KInRuH6 (space group P312) by GGA-PBEsol → elastic constant C33 48.37 GPa, elastic constant C44 2.31 GPa, Poisson's ratio (Hill average) 0.370
HfRhCuSi2 (space group I-4m2) by GGA-PBEsol → elastic constant C33 306.1 GPa, elastic constant C44 84.29 GPa, Drude plasma energy (mean over directions) 3.579 eV, Drude plasma energy (in the basal plane) 3.461 eV, Drude plasma energy (along c) 3.805 eV, resistivity times mean free path, ρλ (mean over directions) 16.72 10⁻¹⁶ Ω m²
Ga2SbTe4 (space group I4/m) by GGA-PBEsol → elastic constant C33 61.88 GPa, elastic constant C44 11.38 GPa, Poisson's ratio (Hill average) 0.254, longitudinal speed of sound in a polycrystal 2.537 km/s, transverse speed of sound in a polycrystal 1.457 km/s, elastic Debye temperature 155.3 K
ZrTi2CdIn2 (space group I4/mmm) by GGA-PBEsol → elastic constant C33 157.0 GPa, elastic constant C44 84.44 GPa, Poisson's ratio (Hill average) 0.276, longitudinal speed of sound in a polycrystal 4.870 km/s, transverse speed of sound in a polycrystal 2.709 km/s, elastic Debye temperature 335.6 K
K2SrGeCl6 (space group R3) by GGA-PBEsol → elastic constant C33 26.04 GPa, elastic constant C44 11.22 GPa, Poisson's ratio (Hill average) 0.347, longitudinal speed of sound in a polycrystal 3.797 km/s, transverse speed of sound in a polycrystal 1.837 km/s, elastic Debye temperature 198.2 K
ZrInZn2 (space group P4/mmm) by HSE → elastic constant C33 152.6 GPa, elastic constant C44 70.55 GPa, Poisson's ratio (Hill average) 0.228, longitudinal speed of sound in a polycrystal 4.893 km/s, transverse speed of sound in a polycrystal 2.903 km/s, elastic Debye temperature 362.8 K
Sr2CuO2Br (space group R-3m) by GGA-PBEsol → elastic constant C33 84.06 GPa, elastic constant C44 16.86 GPa, Poisson's ratio (Hill average) 0.337, longitudinal speed of sound in a polycrystal 4.226 km/s, transverse speed of sound in a polycrystal 2.093 km/s, elastic Debye temperature 250.2 K
LaNb2Ru3 (space group P4/mmm) by GGA-PBEsol → elastic constant C33 299.1 GPa, elastic constant C44 40.73 GPa, Poisson's ratio (Hill average) 0.330, longitudinal speed of sound in a polycrystal 5.050 km/s, transverse speed of sound in a polycrystal 2.545 km/s, elastic Debye temperature 327.4 K
Ti2TaW3 (space group P3m1) by GGA-PBEsol → elastic constant C33 324.8 GPa, elastic constant C44 87.03 GPa, Drude plasma energy (mean over directions) 5.243 eV, Drude plasma energy (in the basal plane) 5.141 eV, Drude plasma energy (along c) 5.440 eV, resistivity times mean free path, ρλ (mean over directions) 8.044 10⁻¹⁶ Ω m²
LiZnNO4 (space group I-4) by GGA-PBEsol → elastic constant C33 102.1 GPa, elastic constant C44 37.06 GPa, Poisson's ratio (Hill average) 0.325, longitudinal speed of sound in a polycrystal 6.089 km/s, transverse speed of sound in a polycrystal 3.099 km/s, elastic Debye temperature 474.1 K
TaRh4Al5 (space group P4/mmm) by GGA-PBEsol → elastic constant C33 275.5 GPa, elastic constant C44 125.2 GPa, Poisson's ratio (Hill average) 0.278, longitudinal speed of sound in a polycrystal 6.195 km/s, transverse speed of sound in a polycrystal 3.436 km/s, elastic Debye temperature 475.4 K
Na4OCl2 (space group I4/mmm) by N12 → elastic constant C33 61.78 GPa, elastic constant C44 15.81 GPa, Poisson's ratio (Hill average) 0.249, longitudinal speed of sound in a polycrystal 5.030 km/s, transverse speed of sound in a polycrystal 2.908 km/s, elastic Debye temperature 355.8 K
Zr4S5Te3 (space group P3m1) by r2SCAN+D3(BJ) → elastic constant C33 35.14 GPa, elastic constant C44 7.37 GPa, Poisson's ratio (Hill average) 0.256
AuInS2 (space group R-3m) by DFT-LDA → elastic constant C33 270.1 GPa, elastic constant C44 5.09 GPa, Poisson's ratio (Hill average) 0.404
CaSWO6 (space group P3) by GGA-PBEsol → elastic constant C33 64.30 GPa, elastic constant C44 31.43 GPa, Poisson's ratio (Hill average) 0.290, longitudinal speed of sound in a polycrystal 4.369 km/s, transverse speed of sound in a polycrystal 2.375 km/s, elastic Debye temperature 332.5 K
BaPdAlSi2 (space group I4mm) by GGA-PBEsol → elastic constant C33 135.2 GPa, elastic constant C44 54.81 GPa, Drude plasma energy (mean over directions) 4.464 eV, Drude plasma energy (in the basal plane) 4.428 eV, Drude plasma energy (along c) 4.535 eV, resistivity times mean free path, ρλ (mean over directions) 18.25 10⁻¹⁶ Ω m²
Cu2Al3 (space group P-3m1) by r²SCAN → elastic constant C33 260.1 GPa, elastic constant C44 62.69 GPa, Poisson's ratio (Hill average) 0.270, longitudinal speed of sound in a polycrystal 6.535 km/s, transverse speed of sound in a polycrystal 3.669 km/s, elastic Debye temperature 498.3 K
TiNb2V2N5 (space group P3m1) by GGA-PBEsol → elastic constant C33 840.2 GPa, elastic constant C44 207.8 GPa, Poisson's ratio (Hill average) 0.227, longitudinal speed of sound in a polycrystal 9.357 km/s, transverse speed of sound in a polycrystal 5.564 km/s, elastic Debye temperature 864.9 K
Ga3AlP2Sb2 (space group P3m1) by GGA-PBEsol → elastic constant C33 144.3 GPa, elastic constant C44 28.75 GPa, Poisson's ratio (Hill average) 0.265, Vickers hardness (empirical estimate) 5.286 GPa, longitudinal speed of sound in a polycrystal 4.866 km/s, transverse speed of sound in a polycrystal 2.751 km/s
NaLiCdTiO4 (space group I-4) by GGA-PBEsol → elastic constant C33 64.37 GPa, elastic constant C44 40.31 GPa, highest zone-centre vibration of the computed cell 723.4 cm⁻¹, Poisson's ratio (Hill average) 0.341, longitudinal speed of sound in a polycrystal 4.970 km/s, transverse speed of sound in a polycrystal 2.440 km/s
Sc2AsPO6 (space group R3m) by GGA-PBEsol → elastic constant C33 86.56 GPa, elastic constant C44 21.01 GPa, highest zone-centre vibration of the computed cell 829.8 cm⁻¹, energy of mixing from ScAsO3 and ScPO3 in the R3m structure 4.044 meV/atom, Poisson's ratio (Hill average) 0.361, longitudinal speed of sound in a polycrystal 6.136 km/s
NbTaW2Mo4 (space group P4/mmm) by GGA-PBEsol → elastic constant C33 478.4 GPa, elastic constant C44 98.29 GPa, Poisson's ratio (Hill average) 0.308, longitudinal speed of sound in a polycrystal 5.665 km/s, transverse speed of sound in a polycrystal 2.986 km/s, elastic Debye temperature 395.4 K
Mg2LaPt2 (space group I4/mmm) by GGA-PBEsol → elastic constant C33 153.5 GPa, elastic constant C44 15.49 GPa, Drude plasma energy (mean over directions) 4.841 eV, Drude plasma energy (in the basal plane) 4.507 eV, Drude plasma energy (along c) 5.449 eV, resistivity times mean free path, ρλ (mean over directions) 14.48 10⁻¹⁶ Ω m²
ZrSnPt3Se10 (space group P3m1) by rVV10 → elastic constant C33 41.16 GPa, elastic constant C44 14.69 GPa, Poisson's ratio (Hill average) 0.277